Computed values

Within r2SCAN+rVV10, the (001) surface plane of lead gallium telluride (PbGa2Te4) in No. 66 is found to have a surface formation energy of 0.33 J m-2.